Simulation summary

Q: What does LDA give for the (11$\bar{2}$0) TiZrGe$_{2}$ surface (space group R$\bar{3}$m, rhombohedral) (7.6 Å thick film)?
A: The near-Fermi-level density of states (DOS, window half-width ≈ 0.2 eV) is 0.808 states/eV per atom.

Task: estimate the PBEsol+D3(BJ) result for the point defect Va$_\text{O}$ (q = 0) (next to 3 Mg and 1 Zn) in ZnMgO$_{2}$ (space group R3m, rhombohedral) (28-atom cell, chemical potentials of the pure elements).
Answer: formation energy 5.75 eV

Task: estimate the PBEsol result for the point defect Si$_\text{Sb}$ (site 2 of 2) in BiPtSb (space group R3, rhombohedral) (site fraction 1/8).
Answer: near-Fermi-level density of states (DOS, window half-width ≈ 0.4 eV) 0.314 states/eV per atom

Q: What does PBEsol give for a nanosheet of GeSb$_{2}$SeTe$_{3}$ (in-plane strain ε$_{xx}$ = ε$_{yy}$ = +1%)?
A: The cell length a is 4.167 Å and the thickness between the outermost atoms is 10.75 Å.